DFT results

| Crystal | Case | Theory | Remark | C_Q (e²qQ/h) of ⁷¹Ga [MHz] | Asymmetry ηQ of the quadrupole coupling tensor |
|---|---|---|---|---|---|
| amorphous InGaZnO4 | Ga atom (bonded to 5 O; to 6 O without the defect; 2.19 Å from the defect) at an O vacancy (charge +2; the missing O was bonded to 1 In, 2 Ga and 1 Zn; nearest metals Ga at 2.2 Å, Ga at 2.2 Å, In at 2.3 Å, Zn at 2.7 Å and In at 3.3 Å) | DFT (r2SCAN) | such values missed their lab check; a learned potential made the glass | 17.2 | 0.29 |